At the PBEsol, at 300 K with vibrations level, Ni6Al2B (space group No. 225) shows a vibrationally corrected PBEsol equilibrium volume at 300 K of 10.71 Å³ per atom. According to PBEsol, at 300 K with vibrations, spinel ZnGa2O4 has a vibrationally corrected PBEsol equilibrium volume at 300 K of 10.47 Å³ per atom.